DFT results

crystal & symmetry & case & theory & remark & result \\
\hline
Sc4AuAg2Cd & R-3m & - & WC & - & density of states N(E) averaged over approximately EF ± 0.4 eV 0.979 states/eV per atom \\
hexagonal GaOTi2 & P63/mmc, no. 194 & - & SevenNet-0 (machine-learned potential) & - & C44 52.51 GPa; highest Gamma-point phonon wavenumber of the calculated cell 335.3 cm-1; VRH Poisson's ratio 0.345; longitudinal wave velocity of the polycrystalline aggregate 5.760 km/s; transverse acoustic velocity vT in polycrystalline form 2.801 km/s; Debye temperature derived from elastic moduli 397.7 K \\
tetragonal AuPdPtZn & P4/mmm, no. 123 & 1:1 superlattice & HSE & - & density of states N(E) averaged over approximately EF ± 0.4 eV 0.401 states/eV per atom; shear modulus (VRH average) 47.58 GPa; Young's modulus E in the Hill approximation 130.6 GPa; C11 212.0 GPa; C12 131.0 GPa; C13 162.0 GPa \\
orthorhombic Al3CuPt2Rh2 & Pmmm, no. 47 & 1:1 superlattice & MACE-MPA-0 (machine-learned potential) & - & bulk modulus B0 191 GPa \\
tetragonal FeRu2Sc3 & P4/mmm, no. 123 & - & AM05 & - & net spin moment 0.25 μB/atom \\
Ca4CdSnPb & R3m & 1 + 1 superlattice & MACE-MPA-0 (machine-learned potential) & - & shear modulus (VRH average) 20.13 GPa; Young's modulus E in the Hill approximation 49.56 GPa; highest Gamma-point phonon wavenumber of the calculated cell 157.6 cm-1; VRH Poisson's ratio 0.231; longitudinal wave velocity of the polycrystalline aggregate 3.598 km/s; transverse acoustic velocity vT in polycrystalline form 2.128 km/s \\
antiperovskite NTi3Tl & - & - & r²SCAN & - & volume per atom 14.8 Å3/atom \\
tetragonal CoMoTi2 & P4/mmm, no. 123 & - & MVS & - & net spin moment 0.13 μB/atom \\
GdScCu4 & Pmma & 1 + 1 superlattice & HSE & - & theoretical E_gap 0.00 eV \\
HISeZr & - & nanosheet & r²SCAN+D3(BJ) & doubtful & E_vac − E_VBM 4.74 eV \\
orthorhombic B3CrNb & Amm2, no. 38 & 1:1 superlattice & GGA-PBEsol & - & E_f -0.60 eV atom⁻¹ \\
monoclinic Ba2MgS2Se2Sr & P2/m, no. 10 & 2:2 superlattice & HSE12 & - & theoretical E_gap 3.01 eV \\
cubic RhSbTa6 & Pm-3, no. 200 & 1:1 superlattice & r²SCAN & - & volumetric mass density 15.34 g/cm^3; mean nearest-neighbour (NN) spacing 2.659 Å; unit-cell edge length a 5.215 Å; avg. distance from Rh to its 12 NNs 2.908 Å; avg. distance from Sb to its 12 NNs 2.923 Å \\
ScIr3B2 & P6/mmm & - & r²SCAN & - & E_f -0.68 eV atom⁻¹ \\
tetragonal MoNi3 & P4/mmm, no. 123 & - & OFR2 & doubtful & spin polarisation near the Fermi level -25.74 %; maximum atom-resolved spin moment 0.328 Bohr magnetons \\
trigonal NaS2Sc & P3m1, no. 156 & - & r²SCAN & - & theoretical E_gap 2.02 eV \\
Mn2Al4GaGe & P-3m1 & 2 + 2 superlattice & GGA-PBEsol & - & theoretical E_gap 0.00 eV \\
rhombohedral CNRb & R3m, no. 160 & - & HSE & - & theoretical E_gap 6.64 eV \\
Zn2SiGeP4 & Pc & 2 + 2 superlattice & BEEF-vdW & - & density of states N(E) averaged over approximately EF ± 0.4 eV 0.135 states/eV per atom \\
LaV2Si2C & P4/mmm & - & r²SCAN & - & volume per atom 15.5 Å3/atom \\
tetragonal ordered Sr3Sn0.5Si0.5O & P4/mmm, no. 123 & 1:1 superlattice & PBEsol0 & - & volume per atom 25.6 Å3/atom \\
tetragonal FeMnZn2Zr4 & P4/mmm, no. 123 & 1:1 superlattice & MS1 & - & spectral reflectance at 589 nm 54.87 %; RI at 589 nm 3.733; absorption index k at 589 nm 3.269; RI at 193 nm 1.087; absorption index k at 193 nm 2.321 \\
orthorhombic CaGeIrPtSi & Pmm2, no. 25 & 1:1 superlattice & HSE & - & density of states N(E) averaged over approximately EF ± 0.4 eV 0.282 states/eV per atom \\
tetragonal Cr4In & I4/m, no. 87 & - & DFT-LDA & not the ground state; doubtful & E_f 0.27 eV atom⁻¹ \\